DFT results

formula, space group, case, theory, remark, result
Ta3VO10, "Pm, No. 6", ε_biax = +1.2% in the (001) plane, LDA, doubtful, mean electron effective mass 2.72 m_e
ScBiSe2Te, -, two-dimensional (2D) nanosheet, PET-MAD-S 1.6+D3(BJ) (machine-learned potential), -, mean in-plane Young's modulus of the sheet 65.61 N/m